{"formula": "amorphous InGaZnO4 (cooled at 270 K/ps)", "case": "Zn atom (bonded to 4 O; to 5 O without the defect; 2.21 Å from the defect) at interstitial H (charge -1; as a hydroxyl; nearest metals Zn at 2.2 Å, Zn at 2.3 Å, In at 2.5 Å, In at 2.6 Å and In at 2.7 Å)", "xc": "DFT-r2SCAN", "remark": "not checked against measurements; a learned potential made the glass; metals trap two of the electrons, and in HSE06 such forms are almost never as stable as charge +1; includes a lasting rearrangement of the glass; without the cell's charged background, about 0.2 eV higher per unit of positive charge; with the core hole its sign may differ", "initial-state Zn 1s core-level binding energy shift relative to the Zn average in the defect-free film [eV]": 0.14, "initial-state chemical shift of the Zn 1s XPS binding energy from the same atom's defect-free value [eV]": 0.20}